Calculations on InAl2Co5 (I4/mmm) with MACE-MPA-0 (machine-learned potential) yield a θD^el of 468.6 K. Calculations on MnLiCsTe2 (I-4m2) with HSEsol (remark: not the ground state) yield a θD^el of 175.4 K. With PBEsol, we obtain for Mg3CdSSeTe2 (Cm) a θD^el of 204.0 K. Calculations on Lu3Ba (P4/mmm) with PBEsol yield a θD^el of 151.4 K. With PBEsol, we obtain for InAuS2 (P42/m) a θD^el of 105.9 K. With PBEsol, we obtain for Y2CaF8 (C2/m) a θD^el of 363.4 K. With LDA, we obtain for ZnV3 (P4/mmm) a θD^el of 394.8 K. Calculations on BaNi2Si (R-3m) with HSE06 yield a θD^el of 268.0 K.